Calculated properties

FeZnSn2O6 [R3], neutral V_Fe, 40 atoms per supercell by r2SCAN -> average outward displacement of the defect's nearest neighbors 0.116 angstrom, greatest distance moved by any host atom 0.251 angstrom
Y2RhPt5 [Pbam], neutral V_Pt (site 1 of 3), 32 atoms per supercell by r2SCAN -> average outward displacement of the defect's nearest neighbors -0.022 angstrom, greatest distance moved by any host atom 0.164 angstrom
MgTl2SnTe4 [I-42m], neutral V_Sn, 32 atoms per supercell by HSE06 -> average outward displacement of the defect's nearest neighbors -0.622 angstrom, greatest distance moved by any host atom 3.150 angstrom
Pt3S2Se2Te2 [Cm], neutral Se vacancy (site 2 of 2), 36-atom cell by r2SCAN+D3(BJ) -> average outward displacement of the defect's nearest neighbors 0.003 angstrom, greatest distance moved by any host atom 0.073 angstrom
NbW3Se4Te4 [P3m1], neutral V_Te (site 3 of 4), 36 atoms per supercell by r2SCAN+rVV10 -> average outward displacement of the defect's nearest neighbors 0.210 angstrom, greatest distance moved by any host atom 0.576 angstrom
Sr3Pd3Si [P-1], neutral V_Pd (next to 3 Si), 28 atoms per supercell by r2SCAN -> average outward displacement of the defect's nearest neighbors 0.039 angstrom, greatest distance moved by any host atom 0.217 angstrom
LaPtSb [P6_3mc], neutral V_La, 24 atoms per supercell by PBEsol -> average outward displacement of the defect's nearest neighbors -0.040 angstrom, greatest distance moved by any host atom 0.176 angstrom
MoRh2 [Cmcm], neutral V_Rh (next to 4 Mo and 8 Rh), 36 atoms per supercell by r2SCAN -> average outward displacement of the defect's nearest neighbors -0.032 angstrom, greatest distance moved by any host atom 0.067 angstrom
GaAl3P3As [Amm2], neutral P_Ga, 32 atoms per supercell by r2SCAN -> average outward displacement of the defect's nearest neighbors 0.054 angstrom, greatest distance moved by any host atom 0.088 angstrom
CsGaSe2 [C2/c], neutral Ga vacancy, 32-atom cell by r2SCAN -> average outward displacement of the defect's nearest neighbors -0.163 angstrom, greatest distance moved by any host atom 0.821 angstrom
Ca2CoIn8 [P4/mmm], neutral In vacancy (site 1 of 3), 33-atom cell by r2SCAN -> average outward displacement of the defect's nearest neighbors -0.048 angstrom, greatest distance moved by any host atom 0.173 angstrom
Zr2TiS6 [P-3m1], neutral Zr-on-Ti antisite, 36-atom cell by r2SCAN+D3(BJ) -> average outward displacement of the defect's nearest neighbors 0.094 angstrom, greatest distance moved by any host atom 0.094 angstrom
CoGaB2O6 [R-3], neutral V_B, 40 atoms per supercell by r2SCAN -> average outward displacement of the defect's nearest neighbors 0.119 angstrom, greatest distance moved by any host atom 0.175 angstrom
Hg4S3Se [P3m1], neutral S_Se (site 2 of 2), 48 atoms per supercell by PBEsol -> average outward displacement of the defect's nearest neighbors -0.094 angstrom, greatest distance moved by any host atom 0.107 angstrom
Ta2WSe4Te2 [P3m1], neutral V_Se (site 3 of 4), 36 atoms per supercell by r2SCAN+rVV10 -> average outward displacement of the defect's nearest neighbors 0.249 angstrom, greatest distance moved by any host atom 0.587 angstrom
Sc3RhPd2Ga3 [P-62m], neutral Rh_Sc, 27 atoms per supercell by r2SCAN -> average outward displacement of the defect's nearest neighbors -0.088 angstrom, greatest distance moved by any host atom 0.303 angstrom
barium metaplumbate [Imma], neutral Pb_Ba, 30 atoms per supercell by r2SCAN -> average outward displacement of the defect's nearest neighbors -0.169 angstrom, greatest distance moved by any host atom 0.196 angstrom
Ag5InF8 [C2/m], neutral V_F (site 1 of 3), 28 atoms per supercell by r2SCAN -> average outward displacement of the defect's nearest neighbors 0.233 angstrom, greatest distance moved by any host atom 0.908 angstrom
PdTa2Te6 [C2/m], neutral Pd_Te (site 3 of 3), 27 atoms per supercell by r2SCAN+rVV10 -> average outward displacement of the defect's nearest neighbors 0.124 angstrom, greatest distance moved by any host atom 0.410 angstrom
SrPd3Si [P4/nmm], neutral V_Sr, 40 atoms per supercell by r2SCAN -> average outward displacement of the defect's nearest neighbors -0.030 angstrom, greatest distance moved by any host atom 0.068 angstrom
IrCuB [Fdd2], neutral V_Cu, 24 atoms per supercell by PBEsol -> average outward displacement of the defect's nearest neighbors 0.000 angstrom, greatest distance moved by any host atom 0.057 angstrom
Sc4InS2 [Cmcm], neutral V_S, 28 atoms per supercell by r2SCAN -> average outward displacement of the defect's nearest neighbors -0.059 angstrom, greatest distance moved by any host atom 0.150 angstrom
BaPt2P2 [I4/mmm], neutral P_Pt, 25 atoms per supercell by r2SCAN -> average outward displacement of the defect's nearest neighbors 0.014 angstrom, greatest distance moved by any host atom 0.085 angstrom
LiLuPdGe [F-43m], neutral Li_Ge, 32 atoms per supercell by r2SCAN -> average outward displacement of the defect's nearest neighbors 0.029 angstrom, greatest distance moved by any host atom 0.029 angstrom
KH2N [P2_12_12], neutral V_H, 32 atoms per supercell by r2SCAN -> average outward displacement of the defect's nearest neighbors 0.023 angstrom, greatest distance moved by any host atom 0.823 angstrom
Ta2W9Mo [I4/mmm], neutral V_Ta, 24 atoms per supercell by r2SCAN -> average outward displacement of the defect's nearest neighbors -0.043 angstrom, greatest distance moved by any host atom 0.044 angstrom
Zr5Ti3N8 [P2/m], neutral Ti vacancy (site 3 of 3), 32-atom cell by r2SCAN -> average outward displacement of the defect's nearest neighbors 0.109 angstrom, greatest distance moved by any host atom 0.109 angstrom
LaY3Ni8 [Cm], neutral V_Ni (site 1 of 4), 36 atoms per supercell by r2SCAN -> average outward displacement of the defect's nearest neighbors 0.062 angstrom, greatest distance moved by any host atom 0.470 angstrom
In3Al3As4Sb2 [Cm], neutral As vacancy (site 4 of 4), 36-atom cell by r2SCAN -> average outward displacement of the defect's nearest neighbors -0.231 angstrom, greatest distance moved by any host atom 1.005 angstrom
InGa6As5Sb2 [Imm2], neutral Ga vacancy (site 5 of 6), 28-atom cell by r2SCAN -> average outward displacement of the defect's nearest neighbors -0.334 angstrom, greatest distance moved by any host atom 0.383 angstrom
Cu11Sb3 [Pm], neutral V_Sb (site 2 of 3), 28 atoms per supercell by r2SCAN -> average outward displacement of the defect's nearest neighbors -0.090 angstrom, greatest distance moved by any host atom 0.286 angstrom
CsKAgSb [Ama2], neutral Ag_K, 32 atoms per supercell by PBEsol -> average outward displacement of the defect's nearest neighbors -0.185 angstrom, greatest distance moved by any host atom 1.016 angstrom